Formula  Symmetry  Method  Result
Ti2Mo2Ru  I4/mmm  PET-OMat-S (machine-learned potential)  mean atomic volume 15.3 Å³ per atom
Sr6SnS8  Fm-3m, #225  PET-MAD-S 1.6 (machine-learned potential)  mean atomic volume 28.5 Å³ per atom
Fr2AgGaF6  Fm-3m, #225  optB86b-vdW  formation energy -2.53 eV per atom
SrHfF6  Fm-3m, #225  HSE  computed minimum direct band gap 9.294 eV